Computed values

1. rhombohedral KNbO3 in R3m: WC median optical transition energy E_med 5.848 eV